DFT results

- MoMg$_{3}$As$_{2}$S$_{2}$ (space group P6$_{3}$/mmc): HSE theoretical E$_{g}$ 0.74 eV
- CuPdPt2O7 (space group P-1): r2SCAN+U theoretical E$_{g}$ 0.32 eV
- bixbyite-type titanium(III) oxide: r2SCAN+U theoretical E$_{g}$ 0.57 eV; vs experimental value: Ti2O3 (corundum, R-3c): band gap 0.2 eV (298 K)
- Zn$_{4}$Ge$_{3}$Se$_{10}$ (space group I$\bar{4}$2d): HSE theoretical E$_{g}$ 2.12 eV
- Te$_{2}$Se (space group P2/c): HSE theoretical E$_{g}$ 1.23 eV
- PbAg$_{6}$Br$_{8}$ (space group Fm$\bar{3}$m): HSE theoretical E$_{g}$ 2.18 eV
- VDy$_{6}$LiO$_{12}$ (space group Cm): r²SCAN (remark: 4f levels left out) theoretical E$_{g}$ 2.22 eV
- AlBO$_{3}$ (aluminum orthoborate) (space group C2/c): HSE theoretical E$_{g}$ 8.58 eV